When Bi substituting for As in ScAsS3 (Pnma) (1 in 8) is calculated with rVV10, the theoretical largest spacing between adjacent energy levels near the Fermi level is 0.764 eV and the theoretical E_gap (HOMO-LUMO) is 0.764 eV. We ran HSE06 on ZnIn2GeN4(100) (I-42m) (d_slab = 9.5 Å) and found that its theoretical band-gap energy is 0.21 eV. When a neutral sulfur monovacancy in In4Se3S (P-3m1) (pure-element reservoirs, 48-atom supercell) is calculated with SevenNet-l3i5+D3(BJ) (machine-learned potential), the defect formation energy is 2.12 eV. When a neutral Co vacancy in TaMoRh3Co3 (P-6m2) (24-atom cell, from the pure elements) is calculated with PET-OMat-S (machine-learned potential), the defect formation energy is 1.95 eV.